First-principles data

[optB88-vdW] barium nickel trioxide (BaNiO3) (P63mc, No. 186), +3% strain applied along the [11-20] axis (remark: doubtful): energy relative to the unstrained cell = 5.203 meV/atom, uniaxial stress, positive in tension = 4.081 GPa
[HSE06] Bi2GeO5 (Cmc21, No. 36): calculated band gap = 3.76 eV [experiment: Bi2GeO5 (orthorhombic, Cmc21): optical gap = 3.35 eV (powder, nanostructure, from absorption edge near 370 nm, nanosheet microflowers, UV-vis diffuse reflectance)]